Simulation summary

Calculations on a N atom occupying a C lattice site (N(C)) (next to 6 Zr) in ordered Hf0.5Zr1.5AlC in P3m1 (1 in every 8 substituted) with PBEsol yield a near-Fermi-level density of states (DOS, window half-width ≈ 0.4 eV) of 0.361 states/eV per atom.

With rVV10, we obtain for GaGeTe3 in P-31m a near-Fermi-level density of states (DOS, window half-width ≈ 0.4 eV) of 0.417 states/eV per atom, an arithmetic mean of the Voigt and Reuss shear moduli of 12.06 GPa, a polycrystalline Young's modulus (Hill) of 31.47 GPa, an elastic stiffness constant C11 of 65.24 GPa, an elastic stiffness constant C12 of 27.71 GPa and an elastic stiffness constant C13 of 12.17 GPa.

With r²SCAN, we obtain for a Cl atom occupying a Se lattice site (Cl(Se)) (site 2 of 5) in Cd5ZnSe5Te in P1 (1 in every 10 substituted) an a of 4.366 Å, a b-axis length of 7.113 Å, a c-axis length of 11.54 Å, a mean dopant-site bond length (CN = 4) of 2.759 Å and a change in cell volume per atom of 1.703 %.

Calculations on AgTlI2(1 0 1) surface in I4/mcm (t_film = 11.1 Å) with HSE06 yield an ionisation energy of 6.28 eV.